| Formula | Space group | Case | Method | Result |
|---|---|---|---|---|
| Cd$_{2}$Hg$_{2}$SeTe$_{3}$ | Cm | - | PET-OMat-S+D3(BJ) (machine-learned potential) | polycrystalline shear wave velocity 1.308 km s⁻¹; Debye temperature Θ$_{D}$ from the average sound velocity 136.3 K |
| LaN3O6 | R3m | Sr substituting for La, 1 in 5 | GGA-PBEsol | a-axis length 10.36 Å; lattice parameter c 4.274 Å; mean dopant–neighbour distance over the 9 closest atoms 2.647 Å; relative change in volume per atom 0.749 % |